Calculations on monoclinic Hf3Zr2SSe9 (space group Cm, monoclinic) with optB88-vdW yield a hole mass (harmonic mean over directions) of 0.268 m_e.
Calculations on tetragonal Rb2HgGeSe4 (space group I-4, tetragonal) with DFT (r2SCAN) yield a hole mass (harmonic mean over directions) of 0.776 m_e.
With vdW-DF, we obtain for monoclinic Zr3S2Se4 (space group C2/m, monoclinic) a hole mass (harmonic mean over directions) of 0.479 m_e.
Calculations on a sheet of PbGeI4 (space group C2/m) (1 layer) with DFT (LDA) yield a hole mass (harmonic mean over directions) of 1.027 m_e.